[OFR2] CdSn2Te3 [I4/mmm], (100) surface, 8.8 Å film (remark: doubtful: it includes the strain energy of another functional's geometry): specific surface energy = 0.25 J/m²
[DFT (LDA)] ZrNiGe [Pnma], (010)-oriented surface, film 7.7 angstroms in thickness: electron work function = 4.49 eV
[DFT (r2SCAN)] CuAl5 [P4/mmm], Si substituting for Al (site 1 of 3), 1 in 20: energy of substitution = 0.62 eV
[DFT (LDA)] ZrMn6GaGe5 [P-6m2]: N(E) within ~0.4 eV of E_F = 0.577 states/eV per atom, spin polarisation in the vicinity of the Fermi level = 13.51 %, maximum site-projected spin moment = 2.273 μ_B
[hybrid DFT (HSE06)] TiVO4 [I41md]: maximum site-projected spin moment = 0.848 μ_B
[SOGGA] TiSiSb [P4/nmm], (100)-oriented surface, film 9.0 angstroms in thickness (remark: doubtful: the k-mesh, or the interpolation on it, may be too coarse): N(E) within ~0.2 eV of E_F = 0.733 states/eV per atom
[vdW-DF2] NiCuAl2 [Fm-3m], (110)-oriented surface, film 6.2 angstroms in thickness (remark: doubtful: it includes the strain energy of another functional's geometry): specific surface energy = 0.75 J/m²
[DFT (r2SCAN)] Ta3Nb2N5 [P-6m2], N_i^0, 40 atoms per supercell: N(E) within ~0.4 eV of E_F = 0.110 states/eV per atom